Calculated properties

At the RPBE level, LaAs (P63/mmc) (started as wurtzite) shows a G$_{VRH}$ of 12.79 GPa, a Young's modulus (Voigt–Reuss–Hill average) of 35.18 GPa and an E − E$_{rocksalt}$ of 189.3 meV/atom.
At the DFT-LDA level, orthorhombic EuSi$_6$ (Cmcm) shows a magnetization M of 1.0 μB/atom.